Calculated properties

the reaction SiH3Cl* → SiH3* + Cl* on Ru/Si-terminated CsCl-type RuSi(110) precovered with 2.1 tmm per nm², 0.97 nm² cell, tmm: trimethylenemethane by harmonic transition-state theory on optB88-vdW//rev-vdW-DF2 (remark: the same calculation in rev-vdW-DF2 missed its lab check on clean surfaces' barriers; it may split as it lands; the barrier may be too high, as the path starts above the reactants' lowest state; the path may rise further; only an estimate, as no saddle converged) -> log10 of the forward rate coefficient in s⁻¹ at 200 °C 6.4, log10 of the forward rate coefficient in s⁻¹ at 300 °C 7.5, log10 of the forward rate coefficient in s⁻¹ at 400 °C 8.2
AlH(CH3)2Cl* dissociating to AlH(CH3)2* + Cl* on Al/Cu-terminated η2-CuAl(001) (b < c < a) by harmonic transition-state theory on r²SCAN+rVV10//rev-vdW-DF2 (remark: the same calculation in rev-vdW-DF2 missed its lab check on barriers) -> log10 of the forward rate coefficient in s⁻¹ at 200 °C 9.7, log10 of the forward rate coefficient in s⁻¹ at 300 °C 10.0, log10 of the forward rate coefficient in s⁻¹ at 400 °C 10.2, log10 of the reverse rate constant in s⁻¹ at 300 °C, per site at unit coverages 9.2
breakdown of Pt(C2H5)F5 already adsorbed on platinum (111) into PtF5* and C2H5* by harmonic transition-state theory on RPBE//rev-vdW-DF2 (remark: only an estimate, as no saddle converged) -> log10 of the forward rate coefficient in s⁻¹ at 200 °C -8.2, log10 of the forward rate coefficient in s⁻¹ at 300 °C -4.6, log10 of the forward rate coefficient in s⁻¹ at 400 °C -2.1, log10 of the reverse rate constant in s⁻¹ at 300 °C, per site at unit coverages -1.1
the reaction Al(C2H5)3I* → Al(C2H5)3* + I* on Al/Cu-terminated θ-CuAl2(101) by harmonic transition-state theory on r²SCAN+rVV10//rev-vdW-DF2 (remark: the same calculation in rev-vdW-DF2 missed its lab check on barriers; only an estimate, as no saddle converged) -> log10 of the forward rate coefficient in s⁻¹ at 200 °C 10.4, log10 of the forward rate coefficient in s⁻¹ at 300 °C 10.8, log10 of the forward rate coefficient in s⁻¹ at 400 °C 11.1, log10 of the reverse rate constant in s⁻¹ at 300 °C, per site at unit coverages 5.8
CHC* dissociation to C2* + H* at the (100) surface of rhodium by harmonic transition-state theory on RPBE//rev-vdW-DF2 -> log10 of the forward rate coefficient in s⁻¹ at 200 °C -2.1, log10 of the forward rate coefficient in s⁻¹ at 300 °C 0.6, log10 of the forward rate coefficient in s⁻¹ at 400 °C 2.5, log10 of the reverse rate constant in s⁻¹ at 300 °C, per site at unit coverages 7.0
reaction Ti(N(CH3)2)2Cl2* → Ti(N(CH3)2)2Cl* + Cl* on Si-terminated C54-TiSi2(111) precovered with 8.8 Cl per nm², 1.36 nm² of surface per periodic cell by harmonic transition-state theory on r²SCAN+rVV10//rev-vdW-DF2 (remark: the same calculation in rev-vdW-DF2 missed its lab check on clean surfaces' barriers; the surface itself rearranges; the layer rearranges into a lower form than its reference; the barrier may be too high, as the path starts above the reactants' lowest state; the saddle has no imaginary mode on a rigid slab; counts from the reactant's rearranged layer; the top may be too high, as its layer is in a higher form than the reactant's; the search may have missed a lower arrangement of the layer; may include a further rebuilding of the surface; may be too fast, as any rise to the separated fragments isn't counted) -> log10 of the forward rate coefficient in s⁻¹ at 200 °C -12.1, log10 of the forward rate coefficient in s⁻¹ at 300 °C -8.1, log10 of the forward rate coefficient in s⁻¹ at 400 °C -5.3
reaction HfCp2(NH)* → HfCp2N* + H* on Hf/N-terminated HfN(100) by harmonic transition-state theory on optB88-vdW//rev-vdW-DF2 (remark: the same calculation in rev-vdW-DF2 missed its lab check on barriers; an adsorbate's ring lies on the surface, and has nearly left its metal) -> log10 of the forward rate coefficient in s⁻¹ at 200 °C -5.9, log10 of the forward rate coefficient in s⁻¹ at 300 °C -2.7, log10 of the forward rate coefficient in s⁻¹ at 400 °C -0.4, log10 of the reverse rate constant in s⁻¹ at 300 °C, per site at unit coverages -2.5
reaction Al(iPr-amd)(CH3)2* → Al(iPr-amd)(CH3)* + CH3* on Co(0001), iPr-amd: N,N'-diisopropylacetamidinate by harmonic transition-state theory on rev-vdW-DF2 (remark: this method missed its lab check on barriers; no saddle, as the path falls straight to the products) -> log10 of the forward rate coefficient in s⁻¹ at 200 °C 8.7, log10 of the forward rate coefficient in s⁻¹ at 300 °C 8.8, log10 of the forward rate coefficient in s⁻¹ at 400 °C 8.8, log10 of the reverse rate constant in s⁻¹ at 300 °C, per site at unit coverages 2.7, log10 of the reaction probability per incident gas molecule at 300 °C -0.7
reaction C2H2* → 2 CH* on Sc/Si-terminated ScSi(010) (axes c < a < b) by harmonic transition-state theory on r²SCAN+rVV10//rev-vdW-DF2 (remark: the same calculation in rev-vdW-DF2 missed its lab check on barriers) -> log10 of the forward rate coefficient in s⁻¹ at 200 °C 0.2, log10 of the forward rate coefficient in s⁻¹ at 300 °C 2.6, log10 of the forward rate coefficient in s⁻¹ at 400 °C 4.3, log10 of the reverse rate constant in s⁻¹ at 300 °C, per site at unit coverages 2.2, log10 of the reaction probability per incident gas molecule at 300 °C 0.0
reaction CuI* + Al* → AlI* + Cu* on Cu(111) by harmonic transition-state theory on RPBE//rev-vdW-DF2 (remark: the saddle is only one stage's, and another may be higher; a lower minimum lies just before the saddle; DFT didn't follow the whole path) -> log10 of the forward rate constant in site⁻¹ s⁻¹ at 200 °C and unit coverages 13.0, log10 of the forward rate constant in site⁻¹ s⁻¹ at 300 °C and unit coverages 13.1, log10 of the forward rate constant in site⁻¹ s⁻¹ at 400 °C and unit coverages 13.1
the reaction N2* → 2 N* on Mo/Si-terminated tetragonal MoSi2(110) by harmonic transition-state theory on r²SCAN+rVV10//rev-vdW-DF2 (remark: the same calculation in rev-vdW-DF2 missed its lab check on barriers) -> log10 of the forward rate coefficient in s⁻¹ at 200 °C -0.4, log10 of the forward rate coefficient in s⁻¹ at 300 °C 1.7, log10 of the forward rate coefficient in s⁻¹ at 400 °C 3.2, log10 of the reverse rate constant in s⁻¹ at 300 °C, per site at unit coverages -16.4, log10 of the reaction probability per incident gas molecule at 300 °C -5.1
SiH(CH3)3* → SiH(CH3)2* + CH3* on Mo(110) precovered with 5.3 I atoms/nm², 1.12 nm² of surface per periodic cell by harmonic transition-state theory on r²SCAN+rVV10//rev-vdW-DF2 (remark: the same calculation in rev-vdW-DF2 missed its lab check on clean surfaces' barriers; the barrier may be too high, as the path starts above the reactants' lowest state; the layer rearranges into a higher form than its reference, and a lower one may exist; only an estimate, as no saddle converged; may be too fast, as any rise to the separated fragments isn't counted) -> log10 of the forward rate coefficient in s⁻¹ at 200 °C -0.6, log10 of the forward rate coefficient in s⁻¹ at 300 °C 1.1, log10 of the forward rate coefficient in s⁻¹ at 400 °C 2.4, common logarithm of the reaction probability per surface collision from the gas phase at 300 °C, layer blocking not included -11.8